Calculated properties

[DFT-PBEsol] MgZn2Se2Te (space group Imm2), Ag substituting for Mg, 1 in 5 (remark: doubtful: the moment doesn't fit the electron count, so bands are partly filled on this k-mesh): net spin magnetisation per cell = 0.671 μ_B, largest on-site spin moment = 0.116 μ_B
[DFT-PBEsol] KH₃Cu₂P₂O₈F₂ (space group C2/m), neutral H vacancy (V(H)) (1-fold site), 36-atom cell (remark: doubtful: the moment doesn't fit the electron count, so bands are partly filled on this k-mesh): net spin magnetisation per cell = 3.21 μ_B, largest on-site spin moment = 0.681 μ_B
[DFT-PBEsol] AgZnPO₄ (silver zinc phosphate) (space group I-4), Si dopant on a P site (Si(P)), 1 in 5: net spin magnetisation per cell = 1 μ_B, largest on-site spin moment = 0.125 μ_B
[DFT (LDA)] LiH2N, neutral Li vacancy in a sheet, 48-atom cell (remark: doubtful: the moment doesn't fit the electron count, so bands are partly filled on this k-mesh): net spin magnetisation per cell = 0.667 μ_B, largest on-site spin moment = 0.033 μ_B
[r2SCANh] Cd₃Zn₄O₇ (space group Cm), Mn dopant on a Zn site (Mn(Zn)) (site 3 of 4), 1 in 12: net spin magnetisation per cell = 5 μ_B, largest on-site spin moment = 4.236 μ_B
[DFT-PBEsol] HgZn₇S₄Te₄ (space group P3m1), As dopant on a Te site (As(Te)) (site 4 of 4), 1 in 12 (remark: doubtful): net spin magnetisation per cell = 0.190 μ_B, largest on-site spin moment = 0.027 μ_B
[DFT-PBEsol] Rb3Na2AuSb2 (space group R-3m), Sn substituting for Sb, 1 in 8 (remark: doubtful): net spin magnetisation per cell = 0.499 μ_B, largest on-site spin moment = 0.088 μ_B
[r2SCAN+rVV10] ZrSn₃S₆Se₂ (space group P3m1), Sb dopant on a Se site (Sb(Se)) (next to 3 Zr), 1 in 6 (remark: doubtful: the moment doesn't fit the electron count, so bands are partly filled on this k-mesh): net spin magnetisation per cell = 0.750 μ_B, largest on-site spin moment = 0.252 μ_B